Computed values

Electrons in In2SnS in I-42d was studied in r²SCAN+SOC (remark: The undoped crystal's own electrons and holes change the coefficient by 10 μV/K or more up to 10¹⁸ per cm³ at 300 K, up to 10¹⁸ at 600 K and up to 10¹⁹ at 900 K, and the second set's often at heavier doping and lower temperature too. Those values hang on the gap, and on giving electrons and holes the same relaxation time. r2SCAN can close a real gap. HSE06 gives these bands a gap of 0.25 eV), where its peak τ-scaled power factor σS²/τ at 300 K equals 0.45 ×10¹⁰ W/(m K² s), its peak τ-scaled power factor σS²/τ at 600 K equals 1.7 ×10¹⁰ W/(m K² s) and its peak τ-scaled power factor σS²/τ at 900 K equals 3.6 ×10¹⁰ W/(m K² s).